compound	system	method	result
3-atom Ag cluster on CH3-terminated Si(111), with one CH3 per top-layer Si atom	lowest-energy non-flat-lying structure	r²SCAN+rVV10	shortest Ag-Ag distance within the cluster 2.58 Å; shortest distance to a surface H atom 2.23 Å; net Bader charge on the cluster -0.02 e; net Hirshfeld spin moment on the cluster 0.9 μB; adhesion energy against the free cluster frozen in this shape (positive if bound) 0.65 eV
6-atom Ag cluster on the bare TiN(100) surface	lowest-energy non-flat-lying structure	r²SCAN+rVV10	shortest Ag-Ag distance within the cluster 2.66 Å; shortest distance to a surface N atom 2.36 Å; net Bader charge on the cluster -0.43 e; net Hirshfeld spin moment on the cluster 0.0 μB; adhesion energy against the free cluster frozen in this shape (positive if bound) 4.04 eV